Simulation summary

BaAl2Ge2 [I4/mmm, no. 139]
functional: SevenNet-l3i5 (machine-learned potential)
remark: doubtful: it relaxed to a cell whose proportions differ from the given one's by over 8%
energy of formation: -0.4 eV/atom

MgHf2Ni4Al [P-3m1], (11-20) surface, 10.3 Å film
functional: DFT-PBEsol
work function: 4.3 eV

Pt9CuSn2 [P4/mmm, no. 123], Zn_{Pt} center (site 4 of 4), 1/18 substitution
functional: rev-vdW-DF2
density of states within about 0.4 eV of the Fermi level: 0.611 states/eV per atom

RuCu2Al6 [P-3m1, no. 164], Zn_{Cu} center, 1/8 substitution
functional: DFT-HSE06
density of states within about 0.4 eV of the Fermi level: 0.299 states/eV per atom

YSc4AlN6 [C2/m, no. 12], (100) surface, 9.5-Å-thick slab
functional: DFT-r2SCAN
electron affinity: 2.5 eV

HfZrCu3 [Cmcm, no. 63]
functional: LDA+SOC
density of states within about 0.2 eV of the Fermi level: 0.714 states/eV per atom

Rb2ZrSb2 [Ibam, no. 72]
functional: DFT-PBEsol
mean electron mass: 1.95 m_e

Zr2Co2Al [P4/mbm, no. 127], neutral O_{i} center, calculated in a cell of 30 atoms
functional: DFT (LDA)
density of states within about 0.4 eV of the Fermi level: 0.840 states/eV per atom

L12 TiIr3, W_{Ir} center, 1/24 substitution
functional: BLYP
remark: doubtful: it includes the strain energy of another functional's geometry
substitution energy: 0.7 eV

MnPdNi4 [P4mm, no. 99]
functional: DFT-PBEsol
net moment: 1.0 μB/atom

RuCo2Ni2 [C2/m, no. 12], (100) surface, 10.8-Å-thick slab
functional: PBEsol+DMFT
largest lasting moment of a d shell in the paramagnet: 0.986 μB
largest instantaneous moment of a d shell: 1.680 μB
mass enhancement of the quasiparticles: 2.261

Cs4Au2AsP [Amm2]
functional: DFT (LDA)
energy of formation: -0.5 eV/atom